Computed values

Compound & Case & Theory & Result \\
\hline
the first transition state in the aqueous cleavage of the Si-Si bond of SiH(SiH3)2-SiH3 (a cluster model of silicon) by HF & 4 further explicit waters, etchant at 1 mol/L, associative path; at this point: Si-F forms and 2 H transfers & ωB97M-V/SMD//B3LYP-D4 & Wiberg index of the scissile Si–Si bond to the leaving group 0.85; central Si atomic charge (IAO) 0.29 e; q$_{IAO}$(leaving Si) 0.21 e; WBI of the forming Si–F bond 0.21 \\
the first transition state in the aqueous cleavage of the Si-Si bond of Si(SiH3)(OH)2-SiH3 (a cluster model of silicon) by F⁻ & 4 further explicit waters, etchant at 1 mol/L, associative path; at this point: Si-F forms & ωB97M-V/SMD//B3LYP-D4 & Wiberg index of the scissile Si–Si bond to the leaving group 0.91; central Si atomic charge (IAO) 1.08 e; q$_{IAO}$(leaving Si) 0.31 e; WBI of the forming Si–F bond 0.12 \\
second transition state in the aqueous oxidation of the Si-Si bond of SiH(OH)-SiH2 in the ring SiH(OH)(SiH2)5 (a cluster model of amorphous silicon) by peracetic acid & 3 further explicit waters, etchant at 1 mol/L, multistep oxidation; at this point: Si-O forms, Si-Si breaks and O-O breaks & ωB97M-V/SMD//B3LYP-D4 & Wiberg index of the scissile Si–Si bond to the leaving group 0.75; central Si atomic charge (IAO) 0.87 e; q$_{IAO}$(leaving Si) 0.18 e \\
first intermediate (INT1) of the HF$_2$⁻-induced Si-Si bond cleavage in SiF$_3$-SiH$_2$OH (silicon cluster model) in water & 3 further explicit waters, etchant at 1 mol/L, associative path; at this point: adduct & ωB97M-V/SMD//B3LYP-D4 & Wiberg index of the scissile Si–Si bond to the leaving group 0.86; central Si atomic charge (IAO) 1.65 e; q$_{IAO}$(leaving Si) 0.73 e \\